First-principles data

formula & space group & system & theory & remark & result & lab value \\
\hline
gallium antimonide & - & (110) face, 17.6 Å film & PBE+D3 & - & EA 4.08 eV & electron affinity 4.06 eV (single crystal, (110) face, photoelectric threshold minus gap) \\
Mo$_{2}$S$_{2}$SeTe & P3m1, #156 & V$_{\mathrm{Se}}$[0] defect, 24-atom cell, from the pure elements & SevenNet-0 (machine-learned potential) & doubtful: it includes the strain energy of another functional's geometry & E$_{f}$ 2.61 eV & - \\
CoGeNiSi$_{3}$ & R3m, #160 & (11$\bar{2}$0) face, 5.8 Å film & LDA & - & work function 4.92 eV & - \\
BaCP2 & R-3m & - & GGA-PBEsol & - & volume 33.5 Å³/atom & - \\
Al$_{5}$Co & P2/m, #10 & (001) face, 19.4 Å film & r²SCAN & - & work function 4.12 eV & - \\
orthorhombic silicon phosphide & Cmc2$_{1}$, #36 & two-dimensional (2D) nanosheet, 1 layer & PBE+D3(BJ) & - & heat of formation -0.08 eV/atom & - \\
Al$_{5}$GaN$_{6}$ & Cm, #8 & V$_{\mathrm{Al}}$[0] defect (site 4 of 5), 36-atom cell, from the pure elements & PET-OMat-S (machine-learned potential) & - & E$_{f}$ 9.40 eV & - \\
Bi$_{3}$SbTe$_{6}$ & - & two-dimensional (2D) nanosheet & SCAN & - & EA 4.38 eV & - \\